In3CuSb2Te2 (P-4m2) (-2% uniaxial strain along [100]) was studied in HISS, where its theoretical band-gap energy equals 0.86 eV.

Within WC, cubic perovskite BaMoO3 (Pm-3m) is found to have a density of states within about 0.4 eV of the Fermi energy of 0.399 states/eV per atom.

Within HSE, PtCaBN (P4/nmm) (remark: doubtful: it includes the strain energy of another functional's geometry) is found to have a formation energy of -1.06 eV/atom.

TiSi4C5 (I-4) was studied in GFN1-xTB (tight binding), where its lowest zone-center optical phonon frequency (negative if imaginary) equals 217.0 cm^-1.

Within SevenNet-l3i5 (machine-learned potential), PtPdCr6N2 (Fm-3m) (+6.75% shear strain between [001] and [110]) (remark: without LO-TO splitting) is found to have a top zone-centre optical mode of 578 cm^-1.

Within r²SCAN, CaSnO3 (Cmcm) is found to have a formation energy of -2.50 eV/atom.

Within r²SCAN+rVV10, Cu4AgZr (F-43m) is found to have a theoretical band-gap energy of 0.00 eV.

Within GGA-PBEsol, Si4GeSn3 (Pmm2) (+1.6% biaxial strain in the (010) plane) is found to have a lowest zone-center optical phonon frequency (negative if imaginary) of 62.64 cm^-1.

Within r²SCAN, tetragonal platinum monosulfide is found to have a length of lattice vector a of 3.496 Å, a unit-cell edge length c of 6.112 Å, a calculated density of 10.10 g/cc, an average nearest-neighbor distance of 2.322 Å and a mean interatomic distance between sulfur and its 4 nearest neighbouring atoms of 2.322 Å. Experiment gives it a = 3.47, c = 6.11 Å (cooperite, 298 K, X-ray diffraction) and a density of 10.254 g/cm³ (cooperite, 298 K, X-ray diffraction).

Pt2NbTa7 (Amm2) was studied in BEEF-vdW, where its density of states within about 0.4 eV of the Fermi energy equals 1.045 states/eV per atom and its ΔH_mix relative to Nb4Pt (Fmmm) and Ta4Pt (Fmmm) equals 2.971 meV atom⁻¹.

ScGaAu2O6 (P2/m) was studied in GGA-PBEsol (remark: doubtful: two programs disagree under PBEsol), where its ε(0) equals 29.4.

Within GGA-PBEsol, AgKC2 (P4/mmm) (remark: doubtful: it relaxed to a cell whose proportions differ from the given one's by over 8%) is found to have an ε(0) of 5.9.